Simulation summary

otherwise H-passivated Si(001)-(2×1) surface, band of the symmetric Si-H stretch of SiH3 bonded to Si (one mode per cell) at the reacting site after the step Si2H6(g) → SiH3* + SiH3* (at the two atoms of one dimer (bare Si and bare Ge)), cell area 2.4 nm² by DFT (PBEsol) (remark: not checked against measurements; the product may have lower forms) → infrared intensity per cell for polarization perpendicular to the surface 16 km/mol